With DFT (PBEsol), we obtain for a neutral As vacancy in Ba2MnZn2As2O2 [I4/mmm] (36-atom cell, from the pure elements) a formation energy of 2.01 eV.
Calculations on a neutral Al-on-Zn antisite defect (AlZn) in BaZn2Al [R-3m] (32-atom cell, from the pure elements) with r²SCAN+rVV10+SOC (remark: doubtful: it includes the strain energy of another functional's geometry) yield a formation energy of 0.09 eV.